Simulation summary

Calculations on an In atom (bonded to 5 O; 3.57 Å from the defect) at an O vacancy with one H 2.4 Å away (charge -1; as H on metal; the missing O was bonded to 1 Ga and 2 Zn; the metals nearest to the vacant site are Zn at 1.5 Å, Ga at 1.6 Å, Zn at 1.6 Å, Zn at 3.5 Å and Ga at 3.6 Å) in amorphous InGaZnO4 of low density (5.24 g/cm³) with DFT-r2SCAN (remark: not checked against measurements; a learned potential made the glass; metals trap two of the electrons, and in HSE06 such forms are almost never as stable as charge +1; without the cell's charged background, about 0.2 eV higher per unit of positive charge; with the core hole its sign may differ) yield a ΔE$_B$(In 1s, initial state) with respect to the pristine-film In average of -0.65 eV and an In 1s BE shift (initial state only, same atom, defective minus pristine) of -0.09 eV. With DFT-r2SCAN, we obtain for an In atom (bonded to 5 O; 3.86 Å from the defect) at an O vacancy (charge +2; the missing O was bonded to 1 In and 2 Ga; nearest metals In at 1.9 Å, Ga at 2.2 Å, Ga at 2.7 Å, Ga at 3.4 Å and Ga at 3.5 Å) in amorphous In-Ga-Zn-O (In:Ga:Zn = 3:2:1) (remark: not checked against measurements; a learned potential made the glass; includes a lasting rearrangement of the glass; without the cell's charged background, about 0.2 eV higher per unit of positive charge; with the core hole its sign may differ) a ΔE$_B$(In 1s, initial state) with respect to the pristine-film In average of 0.34 eV and an In 1s BE shift (initial state only, same atom, defective minus pristine) of 0.22 eV. Calculations on an In atom (bonded to 6 O; 3.96 Å from the defect) at interstitial H (charge +1; as a hydroxyl; nearest metals In at 2.6 Å, In at 2.6 Å, In at 2.6 Å, In at 2.7 Å and In at 2.8 Å) in am-In$_2$O$_3$ with DFT-r2SCAN (remark: not checked against measurements; a learned potential made the glass; without the cell's charged background, about 0.2 eV higher per unit of positive charge; with the core hole its sign may differ) yield a ΔE$_B$(In 1s, initial state) with respect to the pristine-film In average of -0.55 eV and an In 1s BE shift (initial state only, same atom, defective minus pristine) of 0.01 eV. Calculations on an In atom (bonded to 5 O; 3.04 Å from the defect) at interstitial H (charge -1; as a hydroxyl; nearest metals Ga at 2.4 Å, In at 2.6 Å, Ga at 2.8 Å, In at 3.0 Å and In at 3.1 Å) in indium gallium oxide (amorphous, 2 In per 1 Ga) with DFT-r2SCAN (remark: not checked against measurements; a learned potential made the glass; metals trap two of the electrons, and in HSE06 such forms are almost never as stable as charge +1; without the cell's charged background, about 0.2 eV higher per unit of positive charge; with the core hole its sign may differ) yield a ΔE$_B$(In 1s, initial state) with respect to the pristine-film In average of 0.11 eV and an In 1s BE shift (initial state only, same atom, defective minus pristine) of 0.02 eV. Calculations on an In atom (bonded to 5 O; 3.89 Å from the defect) at an O vacancy (charge +2; the missing O was bonded to 2 In and 1 Ga; nearest metals Ga at 2.3 Å, In at 2.5 Å, In at 2.5 Å, Ga at 2.6 Å and In at 2.9 Å) in indium gallium oxide (amorphous, 3 In per 1 Ga) with DFT-r2SCAN (remark: not checked against measurements; a learned potential made the glass; without the cell's charged background, about 0.2 eV higher per unit of positive charge; with the core hole its sign may differ) yield a ΔE$_B$(In 1s, initial state) with respect to the pristine-film In average of 0.20 eV and an In 1s BE shift (initial state only, same atom, defective minus pristine) of 0.25 eV.